[RPBE//rev-vdW-DF2] reaction ZrF4(g) + 4 SiH2I2(g) → ZrSi2(s) + 2 SiF2(g) + 4 H2(g) + 8 I(g) (remark: this method missed its lab check, putting depositions too far uphill): ΔE_elec of reaction = 15.98 eV, ΔG at 200 °C with each gas at 1 bar = 11.38 eV, ΔG at 300 °C with each gas at 1 bar = 10.45 eV, ΔG at 400 °C with each gas at 1 bar = 9.52 eV
[DD-PBE0 on HSE06 geometries] AlN, Ca substituting for Al paired with Y substituting for Al, charge +1, spin 1, about Cs symmetry, nucleus: N with 3 Al at 1.90 to 1.95 Å and 1 Ca at 2.21 Å, with the most spin, mean of 2 alike: isotropic hyperfine parameter A_iso of ¹⁴N = 11.7 MHz, axial part b of the ¹⁴N hyperfine interaction (A∥ = a_iso + 2b) = 17.8 MHz, ¹⁴N quadrupole coupling constant e²qQ/h = 5.11 MHz, Voronoi atomic spin population ρ = 0.751 electrons
[r2SCAN+rVV10//rev-vdW-DF2] hydrogen adatom on the (110) face of molybdenum with a pre-existing adlayer of 1.7 2,4-pentanedionate ligands per nm², 1.75 nm² cell, acac: acetylacetonate (remark: the same calculation in rev-vdW-DF2 missed its lab check on clean surfaces; the search may have missed a lower arrangement of the layer; the clean surface's cell may differ in width): change in adsorption energy relative to the clean surface (positive = weaker binding) = -0.10 eV
[r2SCAN+rVV10] one HF molecule on free-standing graphene with a divacancy whose 4 rim atoms are replaced by N, at the transition state for passing through: pore dilation (average lateral displacement of the closest sheet atoms away from the guest species) = 0.09 Å, largest atomic shift in the 2D host lattice = 0.64 Å, ΔE_def of the membrane = 1.28 eV, net spin moment = 0.00 μ_B
[PBEsol on HSE06+D3(BJ) geometries] a-HfO2 on monolayer WSe2, Se vacancy with added 2 H (charge +2; 1.3 Å into the monolayer WSe2 from the interface; nearest its centre are H at 1.5 Å, W at 2.2 Å and H at 2.3 Å) in a stack (remark: atoms' shifts narrowly missed their lab check; one small model of the interface): defect-induced initial-state Se 3d core-level shift for one atom 4.2 Å from the defect center = 0.31 eV, defect-induced initial-state O 1s core-level shift for one atom 4.8 Å from the defect center = 0.56 eV, defect-induced initial-state Hf 4f core-level shift for one atom 4.9 Å from the defect center = 0.44 eV, defect-induced initial-state O 1s core-level shift for one atom 5.0 Å from the defect center = 0.30 eV, defect-induced initial-state O 1s core-level shift for one atom 5.4 Å from the defect center = 0.22 eV
[TASK on r2SCAN geometries] AlP (F-43m) at a substitutional Be doping level of 3.8×10²⁰ cm⁻³ (Al-site dopant fraction x = 1.56%), neutral dopants in a periodic supercell, undoped r2SCAN lattice parameters, without SOC (remark: not checked against measurements): shift of the valence band maximum on doping, referenced to the host atomic cores = 0.071 eV, VBM spectral weight = 94 %, VBM weight on Be = 0.8 %, host-core-aligned shift of the conduction band minimum (CBM) with doping = 0.042 eV, spectral weight retained by the conduction band edge = 100 %, CBM weight on Be = 0.3 %
[r2SCAN on r2SCAN+rVV10 geometries] freestanding (0001)-oriented film of wurtzite ZnO (P63mc, 7 cation layers thick), 2×2 cell of 36 Å², terminated by 2 OH⁻ (positive face) and 2 H⁺ (negative face), with 1 Zn replaced by Mg in the surface cation layer at the negative face (remark: not checked against measurements): solution energy (taking up rock-salt MgO and giving off wurtzite ZnO) = 0.215 eV per Mg
[G0W0@ωB97X-D3(BJ)//ωB97X-D3(BJ)] gaseous Et2O, name: diethyl ether: electron binding energy of occupied level 7, numbered downward from the highest with degenerate levels taken together = 15.0 eV, electron binding energy of occupied level 8, numbered downward from the highest with degenerate levels taken together = 15.5 eV, electron binding energy of occupied level 9, numbered downward from the highest with degenerate levels taken together = 16.8 eV, electron binding energy of occupied level 10, numbered downward from the highest with degenerate levels taken together = 16.8 eV
[HSE06 at r2SCAN's lattice] HfO2 (Pca2_1, No. 29), C substituting for O paired with C substituting for O, charge +4, at a 4-fold site of O, C1 symmetry, local vibrational mode: the highest of 4, shared by the defect's C and C (remark: its lab check passed, but had no case like this): harmonic wavenumber = 1533 cm^-1
[DFT (r2SCAN)] ordered Mg0.125Zn0.875Se (F-43m, No. 216), Cr in an interstitial position, chemically ordered alloy: d_NN(Cr–Se) at q = +2 = 2.69 Å, d_NN(Cr–Se) at q = +1 = 2.56 Å
[DFT (r2SCAN)] cubic BN (F-43m) with C at 1.56% of the N positions and a dopant density of 1.3 × 10²¹ /cm³, periodic array of neutral dopants, at the undoped r2SCAN lattice, a competing form, site symmetry -43m (remark: not checked against measurements): ΔE relative to the most stable form with 3m site symmetry = 0.06 eV, avg. NN bond length at the C atom = 1.568 Å, deviation of the carbon position from the ideal site = 0.00 Å
[ωB97X-D3(BJ)] gaseous CoCp(CO)(thf), name: carbonyl(cyclopentadienyl)(tetrahydrofuran)cobalt (remark: a ground state's spin is unsure): q_Hirshfeld(Co) = 0.10 e, Cp ligand charge (Hirshfeld) = -0.22 e, CO ligand charge (Hirshfeld) = -0.07 e, Hirshfeld charge on the tetrahydrofuran ligand = 0.19 e, Hirshfeld spin density on Co = 1.87, Hirshfeld spin on Cp = 0.16
[HSE06 on r2SCAN geometries] amorphous In-Zn oxide (In:Zn = 1:5), Zn atom (neighbours O at 1.97, 1.98 and 2.00 Å; nearest metal Zn at 2.81 Å; 1.9 Å from the defect) at an O vacancy with one H 2.0 Å away (charge 0; as H on metal; the missing O was bonded to 4 Zn; the metals nearest to the vacant site are Zn at 1.9 Å, Zn at 1.9 Å, Zn at 2.3 Å, Zn at 2.4 Å and Zn at 3.4 Å) (remark: a learned potential made the glass; it may ionize in a larger cell; this form is never the stable one in HSE06): atomic s spin population ρ_s in the PAW sphere = 0.050 electrons, p-orbital spin population in the atom's PAW sphere = 0.044 electrons, atomic d spin population ρ_d within the PAW radius = 0.004 electrons
[HSE06-D3(BJ)//r2SCAN+rVV10] α-cristobalite SiO2(101) with 4.9 Q3 silanols (single Si-OH) per nm², reaction O-SiMe2(OMe)* + O3 → O-SiMe(OMe)(OOOMe)* (oxidant's insertion; following O-H* + SiMe2(OMe)2 → O-SiMe2(OMe)* + MeOH; the grafted Si is bonded to one O of the surface), periodic surface cell, 1.63 nm² (remark: not checked against measurements; a lower path may exist; one determinant describes ozone poorly): activation energy from the adsorbed state = 1.28 eV, transition state energy with respect to the isolated reactants = 1.05 eV, backward reaction barrier = 4.04 eV, E_a,overall (largest energy increase from any state to a later one) = 1.28 eV
[DLPNO-CCSD(T)/CBS//B3LYP-D4 plus ωB97M-V/SMD solvation] the aqueous cleavage of the Si-P bond of SiH2(OH)-PH2 (a cluster model of phosphorus-doped silicon) by water (helped by NH3), 3 further explicit waters, etchant at 1 mol/L, associative path (remark: this method missed its lab check): ΔG_RC relative to isolated reactants (T = 25 °C) = 22.2 kJ mol⁻¹, ΔG‡(TS1) vs. separated reactants (Si–O formation + H transfer, 25 °C) = 59.9 kJ mol⁻¹, ΔG(INT1, adduct) at 25 °C relative to separated reactants = 42.5 kJ mol⁻¹, ΔG_TS2 relative to the free reactants (Si-P breaking, T = 25 °C) = 46.5 kJ mol⁻¹, Gibbs free energy of the second intermediate (bond cleaved, new group on the central atom) relative to the separated reactants at 25 °C = 17.4 kJ mol⁻¹, ΔG(separated reactants → H-transfer TS3) at 25 °C = 27.9 kJ mol⁻¹
[DD-r2SCAN] alpha-Al2O3 (R-3c, No. 167), F substituting for O paired with Ga substituting for Al, lowest-energy configuration for each charge state (remark: its two charges lie on unlike sites or axes; not checked against measurements): E(−1/+1) - E_VBM = 7.98 eV, rate of change with pressure of E_T − E_V for the (+1/-1) level = 30 meV/GPa, pressure coefficient of the (+1/-1) transition level relative to the conduction band, as depth below the CBM = 20 meV/GPa
[DFT (r2SCAN)] additional iridium atom in the amorphous GeSe matrix, charge -1 e, most stable site in each amorphous cell, cell-averaged (remark: this method missed its lab check; a learned potential made the glass): d_min(Ir–X), X = any neighbouring atom = 2.39 Å
[harmonic transition-state theory on r2SCAN+rVV10//rev-vdW-DF2] reaction Ru(chd)(CO)3* → Ru(chd)(CO)2* + CO* on Al-terminated RuAl(100) precovered with 22.3 Ru per nm², 1.61 nm² cell, chd: 1,3-cyclohexadiene (remark: the same calculation in rev-vdW-DF2 missed its lab check on clean surfaces' barriers; the surface itself rearranges; may include the slab's own magnetism; the layer rearranges into a higher form than its reference, and a lower one may exist; an adsorbate's ring lies on the surface, and has nearly left its metal; it may split as it lands; the barrier may be too high, as the path starts above the reactants' lowest state; the search may have missed a lower arrangement of the layer; may be too fast, as any rise to the separated fragments isn't counted): log10 of the forward rate constant in s⁻¹ at 200 °C = 8.3, log10 of the forward rate constant in s⁻¹ at 300 °C = 9.2, log10 of the forward rate constant in s⁻¹ at 400 °C = 9.8
[hybrid DFT (HSE06)] rutile TiO2 (P42/mnm), vacancy of Ti, net spin 1 μB at charge -3 and 0 μB at charge -4 (remark: one charge is never the lowest (negative U); an unsure charge correction; depends on the cell's size): mass-weighted structural difference ΔQ = (Σ m_i ΔR_i²)^½ between charge states -3 and -4 = 3.26 amu^½ Å, maximum atomic displacement between charge states -3 and -4 = 0.24 Å
[r2SCAN on r2SCAN+rVV10 geometries] adsorbate-free Ta(110), C atom (in C2H5Ga; bonded to 2 H, C and Ga) of reacted GaEt3 (split into C2H5Ga (on Ta), C2H5 (on Ta), C2H4 (on Ta) and H (on Ta)), surface coverage 0.81 nm⁻² (remark: other products may be lower; a charge-transfer final state, so the main line may lie higher): q_Bader(C) with the core hole (hole charge included) = -1.16 e, gain in QTAIM electron population of the adsorbate due to the core hole (exaggerates the charge transfer) = 0.83
[harmonic transition-state theory on optB88-vdW//rev-vdW-DF2] the reaction N2O* → N2* + O* on Rh(111) precovered with 1.9 (MeCp) per nm², 1.57 nm² cell (remark: the same calculation in rev-vdW-DF2 missed its lab check on clean surfaces' barriers): log10 of the forward rate constant in s⁻¹ at 200 °C = 12.9, log10 of the forward rate constant in s⁻¹ at 300 °C = 13.0, log10 of the forward rate constant in s⁻¹ at 400 °C = 13.1, lg(k_rev/s⁻¹) at 300 °C, site-normalised, unit coverages = -7.8, log10 of the probability of reaction per impinging gas molecule at 300 °C, provided the layer does not block it = 0.0
[ωB97M-V/SMD//B3LYP-D4] the aqueous cleavage of the Si-H bond of SiH(SiH3)2-H (a cluster model of silicon) by HF, 6 further explicit waters, etchant at 1 mol/L, associative path (remark: this method missed its lab check): relative electronic energy of the pre-reactive complex (separated reactants set to zero) = -24.2 kJ mol⁻¹, TS1 electronic energy relative to infinitely separated reactants (Si-F bond forming, 2 H transfers) = 20.4 kJ mol⁻¹, electronic energy ΔE of the addition intermediate referenced to the free reactants = 10.9 kJ mol⁻¹, TS2 electronic energy referenced to the free reactants (Si-H bond-breaking and H-transfer step) = 31.7 kJ mol⁻¹, ΔE_el(separated reactants → product complex) = -67.0 kJ mol⁻¹
[DFT (r2SCAN)] amorphous mixed oxide of indium, gallium and zinc in the atomic proportions 1:3:6, O atom (neighbours Ga at 1.83 Å (which has 4 O), Zn at 1.98 Å (4 O), Zn at 2.02 Å (4 O), Zn at 2.27 Å (4 O); 2.4 Å from the defect) at interstitial H (charge -1; as H on metal; nearest metals Zn at 1.7 Å, Zn at 1.8 Å, Zn at 1.9 Å, Zn at 2.4 Å and Ga at 3.1 Å) (remark: not checked against measurements; a learned potential made the glass; usually not the lowest form at this charge; includes a lasting rearrangement of the glass; without the cell's charged background, about 0.2 eV higher per unit of positive charge; with the core hole its sign may differ): initial-state ΔBE(O 1s) vs. the O mean in the defect-free film = -0.11 eV, initial-state chemical shift of the O 1s XPS binding energy from the same atom's defect-free value = -0.57 eV
[hybrid DFT (HSE06)] ordered Hf0.5Zr0.5O2 (Pc, No. 7), W substituting for Hf paired with H in an interstitial position, spin-polarized, total moment 1 μB at charge state +2 and 2 μB at charge state +1, not the lowest-energy structure but a metastable one at charge state +1 (remark: the pair isn't bound at some charges; the host also self-traps holes; such values missed their lab check): emission bandwidth at 0 K for hole capture by a center of charge +1 = 0.54 eV
[LAK on r2SCAN geometries] amorphous In-Ga-O with In:Ga = 1:2, O atom (bonded to 1 In and 2 Ga; 3.44 Å from the defect) at an O vacancy (charge 0; the missing O was bonded to 1 In and 2 Ga; nearest metals Ga at 1.2 Å, In at 2.2 Å, Ga at 2.6 Å, Ga at 2.8 Å and Ga at 3.5 Å) (remark: such values missed their lab check; a learned potential made the glass): nuclear quadrupole coupling constant C_Q of ¹⁷O = 4.77 MHz
[HSE06 on r2SCAN+rVV10 geometries] Ga-doped polar orthorhombic Hf0.5Zr0.5O2 (Pca2₁) with Ga on 12.5% of cation sites and charge-compensating vacancies on 3.12% of O sites, in-plane cell vectors of the polar phase's (111) plane scaled by +2% biaxial strain, own orientation of lowest energy, one special quasi-random Hf14Zr14Ga4O62 cell (remark: not checked against measurements; the best-oriented polar phase is strongly distorted): calculated E_g (counting any defect levels) = 5.26 eV
[RPBE] Ga segregated to the coincidence interface between Mo(110) and Ru(0001), 1 solute per 1.05 nm², 15:16 surface unit cell match, twist angle 24.7°, Ru strain 3% and 0.9% (remark: the same calculation in r2SCAN missed its lab check; an idealized interface, with no sites tried inside the Ru): Rice-Wang embrittlement energy per solute atom, signed negative for embrittlers and positive for cohesion enhancers, solute ending up on the Ru fracture surface = -0.37 eV
[BEEF-vdW on rev-vdW-DF2 geometries] bare Ni(111) substrate, ordered monolayer of the carboxylic acid C7HF5O2 (R-COOH → RCOO* + ½ H2, R = pentafluorophenyl), 2.75 molecules/nm², 1 per cell (remark: not checked against measurements): monolayer formation energy per molecule from the uncoated substrate and the vapor (negative values favorable) = -0.95 eV, WF of the uncoated surface = 5.27 eV
[PBEsol on r2SCAN geometries] Nb_Mo substitutional defect in amorphous Mo2C, average over sites (remark: not checked against measurements; a learned potential made the glass; sites were chosen for an easy hop of the host's atom): vacancy binding energy, E_b, with a neighbouring Mo vacancy (positive if attractive) = 0.12 eV, vacancy-mediated migration barrier into an adjacent Mo vacancy = 0.70 eV, excess activation energy of vacancy-mediated hopping over Mo's own (hop barrier difference less vacancy binding) = -0.41 eV
[rev-vdW-DF2//r2SCAN+rVV10] 0.9 HCl nm⁻² on initially bare 4H-SiC(11-20), reaction HCl(g) → HCl(surface, split or whole), 1.07 nm^2 surface supercell (remark: r2SCAN+rVV10 missed its lab check on metals): integral reaction energy at this coverage, averaged from zero coverage = -3.26 eV
[TASK on r2SCAN geometries] rutile GeO2 (P42/mnm) with Sb at 2.08% of the Ge positions and a dopant density of 7.5 × 10²⁰ /cm³, neutral dopants in a periodic supercell, undoped r2SCAN lattice parameters, without SOC (remark: the same calculation in HSE06 missed its lab check): ε_F − ε_v = 4.120 eV, shift of the absorption edge to higher energy = 0.899 eV, electron optical effective mass = 0.438 m0, ħω_p = 1.53 eV
[a collision-limit estimate on CCSD(T)//PBE0-D3(BJ)] the gas-phase reaction Y(OMe)3 → Y(OMe)2 + OMe (remark: not checked against measurements): log10(k∞,max/s⁻¹) at 200 °C = -32.9, log10(k∞,max/s⁻¹) at 300 °C = -23.9, log10(k∞,max/s⁻¹) at 400 °C = -17.6